First-principles data

Q: What does GGA-PBEsol give for a (10-10) thin film of Mo2Zn (~12 Å slab cut parallel to {211} of the cubic parent structure, with Al occupying the outermost Mo sites)?
A: The mean distance to the closest neighbouring atom is 2.624 Å, the thickness d from the bottommost to the topmost atom is 10.22 Å and the distance from a substituted site to the nearest host atom in the film is 2.650 Å.

Task: estimate the MACE-MPA-0 (machine-learned potential) result for a neutral Al vacancy in TiNiAl2 in P4/mmm (32-atom host supercell, chemical potentials taken from the elemental phases).
Answer: defect formation energy 2.63 eV

Q: What does DFT-LDA give for the (100) SrPdAuAs2 surface in P4/nmm (8.9 Å thick)?
A: The calculated band gap E_g is 0.00 eV.

Q: What does r²SCAN give for a neutral Li-on-Cd antisite in LiCdBO3 in P-6 (36-atom cell, from the pure elements)?
A: The defect formation energy is 0.42 eV.

Task: estimate the HSE result for Sb substituting for Te in Li2PdTeO6 in R3 (1 in 4).
Answer: calculated maximum bandgap in the neighbourhood of the Fermi energy 2.983 eV, calculated electronic gap between occupied and empty levels 0.232 eV, net spin magnetic moment per cell 1 μB and maximum site-projected spin moment 0.161 μB

Task: estimate the PBEsol+DMFT result for the (001) Pd2In surface in Pnma (4.1 Å thick).
Answer: long-time d-shell moment in the paramagnet (maximum over sites) 0.000 μB, max. d-shell μ_inst 0.638 μB and quasiparticle mass enhancement 1.026

Task: estimate the PBEsol+DMFT result for the (101) Ru2CoAl2 surface in I4/mmm (9.0 Å thick).
Answer: long-time d-shell moment in the paramagnet (maximum over sites) 1.671 μB, max. d-shell μ_inst 1.934 μB and quasiparticle mass enhancement 3.905

Task: estimate the WC result for the (001) Ta2W surface in I4/mmm (9.8 Å thick).
Answer: electronic density of states near the Fermi level (within about 0.2 eV) 0.831 states/eV per atom

Q: What does HSE12 give for N substituting for C (site 4 of 4) in Ta2TiC3 in P-3m1 (substituted fraction x = 1/24)?
A: The electronic density of states near the Fermi level (within about 0.4 eV) is 0.213 states/eV per atom.

Q: What does HSE give for neutral Cl on the Tl site in TlO3Cl in R3m (supercell size: 35 atoms)?
A: The calculated maximum bandgap in the neighbourhood of the Fermi energy is 4.547 eV, the calculated electronic gap between occupied and empty levels is 0.000 eV, the net spin magnetic moment per cell is 2 μB and the maximum site-projected spin moment is 0.592 μB.

Task: estimate the r²SCAN result for SrCa3Pd4Cu2Ge6 in Cm.
Answer: electronic density of states near the Fermi level (within about 0.4 eV) 0.507 states/eV per atom and Ca2Pd2CuGe3–Sr2Pd2CuGe3 mixing energy (Amm2 endmembers as reference) 2.591 meV atom⁻¹

Q: What does r²SCAN give for neutral vanadium on the Zr site in ZrV4W in F-43m (supercell size: 24 atoms)?
A: The electronic density of states near the Fermi level (within about 0.4 eV) is 1.209 states/eV per atom.

Q: What does TPSSh give for Hg4SSe2Te in P1 (remark: doubtful)?
A: The calculated electronic gap between occupied and empty levels is 0.169 eV.

Q: What does M05 give for a neutral O interstitial defect in In3Al3As4Sb2 in Cm (supercell size: 36 atoms)?
A: The calculated maximum bandgap in the neighbourhood of the Fermi energy is 1.542 eV and the calculated electronic gap between occupied and empty levels is 1.542 eV.

Task: estimate the GGA-PBEsol result for the (100) Cr8N surface in P42/mnm (12.4 Å thick).
Answer: specific surface energy 3.33 J m-2

Q: What does optB88-vdW give for a (10-10) thin film of Na3Ba3As2Bi (film thickness ~7 Å, plane indexed on the ordered lattice, Sr replacing the outermost Ba atoms) (remark: doubtful: the gap is so narrow that the bands may be crossed or inverted)?
A: The calculated direct band gap is 0.045 eV.

Task: estimate the r²SCAN result for Sr6AlInO2 in Fm-3m.
Answer: compression modulus 43 GPa

Q: What does GGA-PBEsol give for ordered In0.8Ga0.2P in I-4m2?
A: The reciprocal of the direction-averaged inverse hole effective mass is 0.132 m_0, the modulus of rigidity (Hill average) is 34.97 GPa, the modulus of elasticity (Hill average) is 89.88 GPa, the elastic modulus C11 is 123.2 GPa and the elastic modulus C12 is 30.70 GPa.

Q: What does OFR2 give for a neutral Mg vacancy (site 1 of 3) in SrMg6Al2 in P4/mmm (supercell size: 72 atoms)?
A: The electronic density of states near the Fermi level (within about 0.4 eV) is 0.450 states/eV per atom.

Q: What does WC give for neutral Sr on the La site in SrLaPSe in R3m (supercell size: 28 atoms) (remark: doubtful)?
A: The net spin magnetic moment per cell is 0.085 μB and the maximum site-projected spin moment is 0.012 μB.

Q: What does GGA-PBEsol give for a neutral O vacancy (6-fold site) in SrTcO3 in Imma (supercell size: 30 atoms)?
A: The electronic density of states near the Fermi level (within about 0.4 eV) is 0.549 states/eV per atom.

Task: estimate the GGA-PBEsol result for the (001) YP5 surface in P21/m (10.3 Å thick).
Answer: specific surface energy 1.48 J m-2

Q: What does r²SCAN+D3(BJ) give for ordered In0.5Ga0.5As in Pmc21?
A: The average volume per atom is 25.1 Å³/atom.

Q: What does HSE06+D3(BJ) give for Y substituting for La in La2PbI2 in P-3m1 (1 in 14)?
A: The calculated maximum bandgap in the neighbourhood of the Fermi energy is 0.325 eV and the calculated electronic gap between occupied and empty levels is 0.325 eV.

Q: What does r²SCAN give for the (0001) Ba2Ca7 surface in P-31m (9.7 Å thick)?
A: The mean distance to the closest neighbouring atom is 4.006 Å, the separation of the film's two opposite outermost atomic planes is 6.617 Å and the shortest interatomic contact is 3.984 Å.

Task: estimate the r²SCAN result for a neutral Co vacancy in MgCoCuO4 in Imma (28-atom host supercell, chemical potentials taken from the elemental phases).
Answer: defect formation energy 6.32 eV

Task: estimate the HSE result for the (110) half-Heusler NbCoGe surface (18.0 Å thick).
Answer: IP 4.38 eV

Task: estimate the r²SCAN+rVV10 result for Sb substituting for Cd (site 1 of 2) in Cd2Zn2S3Se in R3m (substituted fraction x = 1/8) (remark: doubtful: the cell's symmetry or starting geometry may have kept it from a lower structure).
Answer: ΔE_sub 3.27 eV

Q: What does GGA-PBEsol give for ordered Ba0.25Sr0.75S in P63/mmc?
A: The BaS–SrS mixing energy (P63/mmc endmembers as reference) is 20.01 meV atom⁻¹.

Task: estimate the PBEsol+DMFT result for Co2Ag2Cu in C2/m.
Answer: long-time d-shell moment in the paramagnet (maximum over sites) 1.175 μB, max. d-shell μ_inst 1.700 μB and quasiparticle mass enhancement 3.430

Q: What does r²SCAN+D3(BJ) give for PtPd3Te8 in C2/m?
A: The mean interatomic distance between tellurium and its 3 nearest neighbouring atoms is 2.708 Å.

Q: What does r²SCAN+D3(BJ) give for Ca2MgO3 in P-3m1?
A: The conduction-band effective mass is 0.68 m_0.